Computed values

## ScMgRu4Ga2 [P4/mmm]
r2SCAN meta-GGA results
site-resolved magnetic moment (Sc): -0.04 μB
site-resolved magnetic moment (Ru): 0.45 μB

## Ra2AmIrO6 [Fm-3m]
r2SCAN meta-GGA results
site-resolved magnetic moment (Am): 5.04 μB
site-resolved magnetic moment (Ir): -0.66 μB
site-resolved magnetic moment (O): -0.13 μB

## KCaVBr6 [C2/c]
r²SCAN+U+rVV10 results
site-resolved magnetic moment (V): 1.86 μB

## CuMgMn3O8 [C2/m]
r²SCAN+U results
site-resolved magnetic moment (Cu): -0.72 μB

## (CH3NH3)2NaRuCl6 [C2/m]
r²SCAN+rVV10 results
site-resolved magnetic moment (Ru): 0.74 μB

## Gd2CoSiI2 [P3m1]
r²SCAN+rVV10 results
site-resolved magnetic moment (Co): -1.08 μB
site-resolved magnetic moment (Si): -0.06 μB

## LiHgPu2O8 [Cmmm]
r²SCAN+U results
site-resolved magnetic moment (Pu): 1.51 μB

## K3Y2PuS6 [C2/m]
r²SCAN+rVV10 results
site-resolved magnetic moment (Pu): 4.72 μB

## Pu3I3Cl5 [P-62m]
r²SCAN+U results
site-resolved magnetic moment (Pu): 5.04 μB
site-resolved magnetic moment (I): -0.04 μB

## Ni5Ir [Cm]
r2SCAN meta-GGA results
site-resolved magnetic moment (Ir): 0.60 μB

## Mn2Au6Zn [P42/mnm]
r2SCAN meta-GGA results
site-resolved magnetic moment (Mn): 4.23 μB

## Sr3PaPu2N6 [C2/m]
r2SCAN meta-GGA results
site-resolved magnetic moment (Pa): 0.07 μB
site-resolved magnetic moment (Pu): 4.03 μB

## Co3Ni3Rh2 [Pmmn]
r2SCAN meta-GGA results
site-resolved magnetic moment (Rh): 0.90 μB

## CsRbUCl6 [P-31c]
r²SCAN+U results
site-resolved magnetic moment (U): 1.88 μB

## FePaMoO6 [P-31c]
r²SCAN+U results
site-resolved magnetic moment (Fe): 4.02 μB
site-resolved magnetic moment (Pa): -0.03 μB
site-resolved magnetic moment (Mo): -1.00 μB
site-resolved magnetic moment (O): 0.07 μB

## EuPdIn2 [Cmcm]
r2SCAN meta-GGA results
site-resolved magnetic moment (Eu): 6.80 μB

## SrLaGe2 [Pmc21]
r2SCAN meta-GGA results
site-resolved magnetic moment (Sr): 0.06 μB
site-resolved magnetic moment (La): 0.16 μB

## Co3Ir [Pmmm]
r2SCAN meta-GGA results
site-resolved magnetic moment (Ir): 0.85 μB

## Sc4Co2In5 [P2/m]
r2SCAN meta-GGA results
site-resolved magnetic moment (Co): 1.28 μB

## Li8NpO6 [R-3]
r²SCAN+U results
site-resolved magnetic moment (Np): 2.61 μB

## PuGeOSe2 [P21/m]
r2SCAN meta-GGA results
site-resolved magnetic moment (Pu): 4.01 μB
site-resolved magnetic moment (O): -0.05 μB

## C12H10CuN4O11 [P-1]
r²SCAN+rVV10 results
site-resolved magnetic moment (Cu): 0.67 μB

## Na3UF7 [Cm]
r²SCAN+U results
site-resolved magnetic moment (U): 1.67 μB

## Li2CaMoF8 [I-4]
r²SCAN+U results
site-resolved magnetic moment (Mo): 1.23 μB

## NpS4Cl4 [C2/m]
r²SCAN+rVV10 results
site-resolved magnetic moment (Np): 2.85 μB

## PaP2O7 [P212121]
r2SCAN meta-GGA results
site-resolved magnetic moment (Pa): 0.81 μB

## CoNi4Ga5 [P4/mmm]
r2SCAN meta-GGA results
site-resolved magnetic moment (Co): 0.86 μB

## Fr2AgCmF6 [Fm-3m]
r2SCAN meta-GGA results
μ_Cm: 6.34 μB

## CrRhO4 [Cmmm]
r²SCAN+U results
site-resolved magnetic moment (Cr): 1.94 μB
site-resolved magnetic moment (Rh): -0.46 μB

## Cs2NaCmF6 [Fm-3m]
r2SCAN meta-GGA results
μ_Cm: 6.35 μB

## Rh2PdSn [I4/mmm]
r2SCAN meta-GGA results
site-resolved magnetic moment (Rh): 0.25 μB
site-resolved magnetic moment (Pd): 0.20 μB

## ScCo6Zn6 [Immm]
r2SCAN meta-GGA results
site-resolved magnetic moment (Sc): -0.16 μB